First-principles data

the interface between La0.6Al0.4O1.5 and 4H-SiC was studied in r2SCAN meta-GGA (remark: a learned potential made the glass), where its density of the insulating layer equals 5.110 g/cm^3 and its insulator ε∞ equals 3.589.
Within r2SCAN meta-GGA, amorphous In0.5Mg0.5O0.76N0.33 on GaN (remark: a learned potential made the glass) is found to have a density of the insulating layer of 5.070 g/cm^3 and an insulator ε∞ of 5.028.
Within r2SCAN meta-GGA, the interface between Mg0.7Hf0.3O0.95N0.24 and Si (remark: a learned potential made the glass; this method failed its lab check) is found to have a density of the insulating layer of 5.596 g/cm^3 and an insulator ε∞ of 3.796.
the interface between Ta2Zr2O9 and Si was studied in r2SCAN meta-GGA (remark: a learned potential made the glass; this method failed its lab check), where its density of the insulating layer equals 6.254 g/cm^3 and its insulator ε∞ equals 4.120.